Calculated properties

[rev-vdW-DF2] clean monoclinic HfO2(-111), ordered monolayer of the amine C4H11N (R-NH2 → RNH2*, R = butyl), areal density 4.58 nm⁻², 2-molecule supercell (remark: not checked against measurements): reaction energy per molecule relative to the uncoated surface and gas-phase molecules (negative = favorable) = -1.37 eV, reaction energy per unit area relative to the uncoated surface and gas-phase molecules (negative = favorable) = -6.3 eV/nm²
[rev-vdW-DF2] clean Cu(100), ordered monolayer of the thiol C12H23F3S (R-SH → RS* + ½ H2, R = 12,12,12-trifluorododecyl), areal density 3.16 nm⁻², 1-molecule supercell (remark: not checked against measurements; without the metal adatoms that real thiolates bind): reaction energy per molecule relative to the uncoated surface and gas-phase molecules (negative = favorable) = -2.43 eV, reaction energy per unit area relative to the uncoated surface and gas-phase molecules (negative = favorable) = -7.7 eV/nm²
[BEEF-vdW on rev-vdW-DF2 geometries] clean Ru(0001), ordered monolayer of the carboxylic acid C3H6O2 (R-COOH → RCOO* + ½ H2, R = ethyl), areal density 5.29 nm⁻², 1-molecule supercell (remark: not checked against measurements): reaction energy per molecule relative to the uncoated surface and gas-phase molecules (negative = favorable) = -1.07 eV, φ (uncoated substrate) = 5.23 eV
[optB88-vdW on rev-vdW-DF2 geometries] clean W(110), ordered monolayer of the sulfonic acid C6H6O3S (R-SO3H → RSO3* + ½ H2, R = phenyl), areal density 4.72 nm⁻², 2-molecule supercell (remark: not checked against measurements): reaction energy per molecule relative to the uncoated surface and gas-phase molecules (negative = favorable) = -3.06 eV
[BEEF-vdW on rev-vdW-DF2 geometries] bare (0001) surface of α-Al2O3, ordered monolayer of the thiol C12H10S (R-SH → RS* + H*, R = biphenyl-4-yl, H* on a surface anion), areal density 5.11 nm⁻², 2-molecule supercell (remark: not checked against measurements): reaction energy per molecule relative to the uncoated surface and gas-phase molecules (negative = favorable) = -1.23 eV
[optB88-vdW on rev-vdW-DF2 geometries] clean anatase TiO2(101) surface, ordered monolayer of the carboxylic acid C3H6O2 (R-COOH → RCOO* + H*, R = ethyl, H* on a surface anion), areal density 3.45 nm⁻², 2-molecule supercell (remark: not checked against measurements): reaction energy per molecule relative to the uncoated surface and gas-phase molecules (negative = favorable) = -1.59 eV
[rev-vdW-DF2] bare Mo(110), ordered monolayer of the phosphonic acid C6H6F9O3P (R-PO(OH)2 → RPO3H* + ½ H2, R = 1H,1H,2H,2H-perfluorohexyl), 3.58 molecules per nm², 1 per cell (remark: not checked against measurements): reaction energy per molecule relative to the uncoated surface and gas-phase molecules (negative = favorable) = -3.09 eV, reaction energy per unit area relative to the uncoated surface and gas-phase molecules (negative = favorable) = -11.1 eV/nm², φ (uncoated substrate) = 4.86 eV